We ran r2SCAN+rVV10 on triclinic C10H19NO6 [P1] and found that its m_e* at 15° from b is 1.9 m₀, its m_e* at 14° from the ab-plane normal is 2.0 m₀ and its electron effective mass m_e* at 8° from a is 3.5 m₀.
When monoclinic C4H6N8O8 [P21] is calculated with r2SCAN+rVV10, the electron m* (∥ b) is 15 m₀ and the m_e*[100] is 40 m₀.
We ran r2SCAN+rVV10 on monoclinic C11H9N5O8 [Cc] and found that its m_e* at 11° from the ab-plane normal is 8.2 m₀, its electron m* (∥ b) is 27 m₀ and its electron effective mass m_e* at 11° from a is 34 m₀.
We ran r2SCAN+rVV10 on CaI2·2H2O [C2/m] and found that its electron effective mass at 13° from the normal to the bc plane is 0.36 m₀, its electron m* (∥ b) is 0.50 m₀ and its conduction-band effective mass at 13° from the c axis is 0.57 m₀.
When tetragonal Cu2MoS4 [P-42m] is calculated with r2SCAN+rVV10, the m_e* in the ab plane is 1.6 m₀ and the electron m* (∥ c) is 0.86 m₀.
When orthorhombic Li3Sr2NbN4 [Pnnm] is calculated with r²SCAN, the m_e*[100] is 0.67 m₀, the electron m* (∥ c) is 0.77 m₀ and the electron m* (∥ b) is 1.4 m₀.
When orthorhombic TeO2 [Pnma] is calculated with r2SCAN+rVV10, the electron m* (∥ b) is 0.28 m₀, the m_e*[100] is 0.38 m₀ and the electron m* (∥ c) is 1.1 m₀.
We ran r²SCAN on orthorhombic CaZnNp2O8 [Cmmm] and found that its electron m* (∥ c) is 1.7 m₀, its electron m* (∥ b) is 14 m₀ and its m_e*[100] is 16 m₀.